compound, symmetry, functional, enthalpy of formation [eV/atom]
Li2GeI4, Imma, r²SCAN, -0.90